HSE06 hybrid DFT gives a Ni(V) center in TiVCl6 (space group C2/m) (site fraction 1/4) a calculated widest band gap in the vicinity of the Fermi level of 1.384 eV, a calculated electronic gap between occupied and empty levels of 1.384 eV, a net magnetic moment of the simulation cell (spin only) of 1 μ_B and a largest local magnetic moment (spin contribution) of 2.325 μ_B.
DFT (PBEsol) gives a neutral Ge(Mg) center (next to 8 Au and 6 Mg) in Mg4Au3Ge (space group P4/mmm) (32-site supercell) (remark: doubtful) a DOS within ~0.4 eV of E_F of 0.281 states/eV per atom.
HSE06 hybrid DFT predicts that LuSc3Nb4Si4 (space group I4mm) (remark: doubtful: it includes the strain energy of another functional's geometry) has a formation energy from the elements of -0.7 eV per atom.
HSE12s predicts that the half-Heusler ZrIrAs (110) surface (space group F-43m) (slab thickness = 12.9 Å) has a calculated minimum direct band gap of 0.312 eV.
r2SCAN meta-GGA predicts that LiIn2BiSe2 (space group I-4m2) has a volume of 30 A^3/atom.
HSE06 hybrid DFT gives the InCrO3 (0001) surface (space group R-3) (slab thickness = 9.4 Å) a valence band maximum below the vacuum level of 5.7 eV.
HSE06 hybrid DFT predicts that a neutral P(Al) center in Ga3AlPAs3 (space group Pmm2) (32-site supercell) has a calculated widest band gap in the vicinity of the Fermi level of 0.685 eV and a calculated electronic gap between occupied and empty levels of 0.685 eV.
r2SCAN meta-GGA gives a Te(Cl) center in SrHOCl (space group P63mc) (site fraction 1/8) a calculated widest band gap in the vicinity of the Fermi level of 3.730 eV and a calculated electronic gap between occupied and empty levels of 0.000 eV.